orthorhombic CaGeO<sub>3</sub> perovskite, point defect Sn<sub>Ge</sub>, 1 of 8 replaced; PET-MAD-S 1.6 (machine-learned potential); ΔE<sub>sub</sub>: 0.2 eV
SZn (P3m1), point defect Ge<sub>Zn</sub> (site 1 of 8), 1 of 24 replaced; MACE-MPA-0 (machine-learned potential); ΔE<sub>sub</sub>: 2.3 eV